Within r²SCAN, Cr3Si-type V3Au (remark: doubtful: the cells may be in different spin or electronic states, so their differences needn't come from the stated change) is found to have a near-Fermi-level density of states (DOS, window half-width ≈ 0.4 eV) of 1.314 states/eV per atom.

tetragonal Ag4Zn3 in I4/mmm was studied in GGA-PBEsol, where its lattice parameter along the a axis equals 3.045 Å, its c lattice constant equals 23.25 Å, its density equals 9.668 g/cc, its avg. NN distance rNN equals 2.662 Å and its separation of the closest pair of atoms equals 2.625 Å.

the (1 1 0) tetragonal Y2NiIn surface in P4/mmm (film thickness 9.6 Å) was studied in MACE-MPA-0 (machine-learned potential), where its γ_surf equals 0.88 J/m^2.

tetragonal BaAgSF in P4/nmm was studied in HISS, where its computed band gap equals 2.98 eV.

Phosphorus substituting for sulfur (P_S) (site 2 of 2) in trigonal Ga3Se2S in P3m1 (substitution level 1/6) was studied in r²SCAN+D3(BJ), where its energy of substitution equals 1.83 eV.

Ba3CaTe4 in P2/c was studied in HSE, where its lattice parameter along the a axis equals 8.438 Å, its unit-cell edge length b equals 9.754 Å, its c lattice constant equals 8.433 Å and its β angle of the conventional unit cell equals 109.5 deg.

A (100)-cut slab of EuZnSbF (≈8 Å thick, Sb → As substitution at the outermost Sb sites) was studied in GGA-PBEsol, where its max. atomic spin moment ms equals 6.716 μB.

Within HSE, selenium substituting for arsenic (Se_As) (site 2 of 2) in trigonal InGa2P2As in P3m1 (substitution level 1/6) is found to have a computed maximum gap around the Fermi energy of 1.110 eV and a computed gap between the highest occupied and lowest unoccupied levels of 0.000 eV.

A neutral vacant molybdenum site (Va_Mo) in triclinic Ta3Mo in P-1 (Ta-rich limit, 32-atom supercell) was studied in GGA-PBEsol, where its formation enthalpy equals 3.53 eV.

Within PET-OMat-S+D3(BJ) (machine-learned potential), a neutral vacant aluminum site (Va_Al) (next to 4 As) in trigonal GaAl3PAs3 in P3m1 (32-atom supercell, elemental reference states) is found to have a formation enthalpy of 3.62 eV.

CaScMg4Cu4 in P-1 was studied in HSE, where its computed band gap equals 0.00 eV.

Within PBEsol+DMFT, the (1 0 0) tetragonal FePt3 surface in I4/mmm (film thickness 3.9 Å) is found to have a maximum long-time d-shell magnetic moment in the paramagnetic phase of 3.016 μB and a largest equal-time local magnetic moment of any d shell of 3.125 μB.

A neutral vacant silicon site (Va_Si) (4-fold site) in tetragonal Ba2MgAu4Si3 in P-4m2 (40-atom supercell, elemental reference states) was studied in HSE (remark: doubtful: it includes the strain energy of another functional's geometry), where its formation enthalpy equals 0.97 eV.

Within r²SCAN, monoclinic Ta16V2N9 in Cm (dopants far apart) is found to have a lattice parameter along the a axis of 11.04 Å, a unit-cell edge length b of 9.121 Å, a c lattice constant of 7.220 Å and a shortest V–V distance of 4.905 Å.

The (11-20) surface of YAgS2 in P3m1 (6.0 Å film) was studied in r²SCAN, where its IP equals 5.24 eV.

CrIr3 in Pm-3m was studied in LDA (VWN), where its magnetic moment per atom equals 0.28 μ_B/atom.

Within r²SCAN, tetragonal Ti4NbCo5 in P4/mmm (remark: doubtful) is found to have a lowest zone-centre optic mode frequency (negative when imaginary) of 76.04 cm^-1.

A neutral vacant magnesium site (Va_Mg) (next to 2 Cu, 2 La and 8 Mg) in hexagonal Mg4LaCu in P-62m (54-atom supercell, elemental reference states) was studied in LDA (remark: doubtful: it includes the strain energy of another functional's geometry), where its formation enthalpy equals 1.36 eV.

A neutral Se-on-Zn antisite (site 4 of 5) in Hg3Zn5S3Se5 in P3m1 (48-atom cell) was studied in HSE, where its computed maximum gap around the Fermi energy equals 1.062 eV and its computed gap between the highest occupied and lowest unoccupied levels equals 1.062 eV.

the (11-20) trigonal Al3BN2P2 surface in P3m1 (film thickness 6.6 Å) was studied in vdW-DF-cx, where its IP equals 5.10 eV.

Cd2SeTe in P4/nmm was studied in r²SCAN, where its lattice parameter along the a axis equals 4.176 Å, its c lattice constant equals 11.81 Å, its density equals 6.955 g/cc, its avg. NN distance rNN equals 2.829 Å and its separation of the closest pair of atoms equals 2.765 Å.

Hf3S4Se2 in P31m was studied in HSE06+D3(BJ), where its computed maximum gap around the Fermi energy equals 1.639 eV and its computed gap between the highest occupied and lowest unoccupied levels equals 1.639 eV.

the (10-10) trigonal Ba2Ag surface in P-3m1 (film thickness 16.4 Å) was studied in SevenNet-l3i5 (machine-learned potential), where its γ_surf equals 0.19 J/m^2.

Within MS-B86bl, arsenic substituting for nitrogen (As_N) (site 1 of 2) in hexagonal Ta4CN3 in P-6m2 (substitution level 1/12) is found to have a near-Fermi-level density of states (DOS, window half-width ≈ 0.4 eV) of 0.356 states/eV per atom.